DFT results

Compound, Space group, System, Method, Result, lab value
IrPTe, Pca2_1, "Se_P center, 1/8 substitution", DFT-r2SCAN, cell parameter a 6.090 Å; unit-cell parameter b 6.116 Å; length of lattice vector c 6.078 Å; average distance from the dopant site to its 4 nearest neighbors 2.529 Å; change in cell volume per atom 1.040 %, -
IrAsTe, P213, -, DFT-HSE06, cell parameter a 6.165 Å; D_calc 11.19 g cm⁻³; mean nearest-neighbor separation 2.535 Å; mean interatomic distance between tellurium and its 4 nearest neighbouring atoms 2.617 Å, "IrAsTe (pyrite-type derivative): density = 11.19 g/cm³ (298 K, X-ray density)"
GaAl4As2Sb3, R3m, -, DFT-r2SCAN, cell parameter a 4.223 Å; length of lattice vector c 51.74 Å, -
Co-Ni compound CoNi2, Immm, -, DFT-PBEsol, cell parameter a 2.443 Å; unit-cell parameter b 3.478 Å; length of lattice vector c 7.334 Å; D_calc 9.399 g cm⁻³; mean nearest-neighbor separation 2.434 Å; smallest interatomic separation 2.430 Å, -
La3PdAl3Si2, P31m, -, DFT-r2SCAN, cell parameter a 7.217 Å; length of lattice vector c 4.452 Å, -
magnesium iron oxide Mg6FeO8, Fm-3m, "N_O center (5-fold site), 1/16 substitution", DFT-PBEsol, cell parameter a 8.374 Å; average distance from the dopant site to its 5 nearest neighbors 2.053 Å; change in cell volume per atom 0.735 %, -
Ba-Sr-Mg compound Ba5Sr5Mg2, C2/m, -, DFT-r2SCAN, cell parameter a 18.54 Å; unit-cell parameter b 6.282 Å; length of lattice vector c 12.60 Å, -
Ag9Ga2Sn, P4/mmm, "Pd substituting for Ag (site 2 of 4), 1 in 18", DFT-r2SCAN, cell parameter a 4.153 Å; length of lattice vector c 12.14 Å; average distance from the dopant site to its 12 nearest neighbors 2.841 Å; change in cell volume per atom -0.936 %, -
Cu4I3Cl, P-42m, "S substituting for I (site 1 of 2), under -1% of biaxial strain in the (001) plane (on the ordered crystal's own axes), 8.33% S", DFT-PBEsol, cell parameter a 5.733 Å; average distance from the dopant site to its 4 nearest neighbors 2.174 Å; change in cell volume per atom -1.964 %, -
BiSb5Se6Te3, P1, -, r²SCAN+D3(BJ), cell parameter a 4.129 Å; unit-cell parameter b 10.15 Å; length of lattice vector c 10.94 Å, -
NaCl-type indium arsenide, -, -, DFT-r2SCAN, cell parameter a 5.685 Å, -
Se3TeW2, P2/m, -, r²SCAN+D3(BJ), cell parameter a 5.800 Å; unit-cell parameter b 3.356 Å; length of lattice vector c 13.43 Å, -
La-Y-Co compound LaYCo2, Amm2, -, DFT-r2SCAN, cell parameter a 3.903 Å; unit-cell parameter b 4.137 Å; length of lattice vector c 10.58 Å; D_calc 6.720 g cm⁻³; mean nearest-neighbor separation 2.583 Å; smallest interatomic separation 2.243 Å, -
cadmium mercury telluride CdHg7Te8, Cm, "Sb_Te center (site 3 of 8), 1/24 substitution", DFT-r2SCAN, cell parameter a 8.048 Å; unit-cell parameter b 4.647 Å; length of lattice vector c 30.42 Å; average distance from the dopant site to its 4 nearest neighbors 2.731 Å; change in cell volume per atom -0.264 %, -
GeSi5Sn2, P3m1, "Sb_Ge center (site 2 of 2), 1/6 substitution", DFT-r2SCAN, cell parameter a 4.075 Å; length of lattice vector c 26.82 Å; average distance from the dopant site to its 4 nearest neighbors 2.632 Å; change in cell volume per atom 1.069 %, -
FGaMoO4, P4/nmm, -, DFT-r2SCAN, cell parameter a 6.785 Å; length of lattice vector c 3.986 Å; D_calc 4.501 g cm⁻³; mean nearest-neighbor separation 1.815 Å; smallest interatomic separation 1.764 Å, -
Hf-Zr-Ti compound Hf4Zr3Ti, Pmn2_1, "W_Zr center (site 1 of 2), 1/12 substitution", DFT-r2SCAN, cell parameter a 9.999 Å; unit-cell parameter b 6.381 Å; length of lattice vector c 5.492 Å; average distance from the dopant site to its 12 nearest neighbors 3.106 Å; change in cell volume per atom -1.237 %, -
3R-silver indium oxide, -, "Re_In center, 1/7 substitution", DFT-r2SCAN, cell parameter a 3.276 Å; length of lattice vector c 19.08 Å; average distance from the dopant site to its 6 nearest neighbors 2.039 Å; change in cell volume per atom 0.222 %, -
scandium titanium nitride Sc3TiN4, Cmmm, -, DFT-r2SCAN, cell parameter a 6.263 Å; unit-cell parameter b 8.831 Å; length of lattice vector c 3.121 Å, -
TaPd2, Immm, "Fe substituting for Pd, 1 in 18", DFT-r2SCAN, cell parameter a 2.854 Å; unit-cell parameter b 3.856 Å; length of lattice vector c 8.435 Å; average distance from the dopant site to its 12 nearest neighbors 2.777 Å; change in cell volume per atom -0.389 %, -
In3NSb2, I-4m2, "Cd_In center (next to 4 Sb), 1/15 substitution", DFT-r2SCAN, cell parameter a 4.229 Å; length of lattice vector c 18.25 Å; average distance from the dopant site to its 4 nearest neighbors 2.736 Å; change in cell volume per atom -0.406 %, -
CuAl3, P-3m1, "In substituting for Al (site 5 of 7), 8.33% In", DFT-r2SCAN, cell parameter a 2.845 Å; length of lattice vector c 34.87 Å; average distance from the dopant site to its 12 nearest neighbors 2.927 Å; change in cell volume per atom 4.176 %, -
cuprite (cuprous oxide), -, "In_Cu center, 1/32 substitution", DFT-r2SCAN, cell parameter a 4.284 Å; average distance from the dopant site to its 2 nearest neighbors 2.344 Å; change in cell volume per atom 2.499 %, -
Ti-Au compound Ti2Au, I4/mmm, -, DFT-r2SCAN, cell parameter a 3.013 Å; length of lattice vector c 11.22 Å; D_calc 9.541 g cm⁻³; mean nearest-neighbor separation 2.825 Å; smallest interatomic separation 2.814 Å, -